Computed values

AlN(10-10) carrying 8.6 × 10¹⁴ HCl cm⁻² on a termination of one OH per top Al and one H per top N, 0.93 nm² cell by r2SCAN+rVV10 (remark: a rebuilt layer, which a real surface needn't reach; from a provisional projection; the starting surface has a lower form) -> arithmetic mean of the Cl-Al ICOHP over added Cl atoms bonded to 1 Al -5.61 eV, ⟨ICOBI⟩(Cl–Al), added Cl, CN_Al = 1 0.64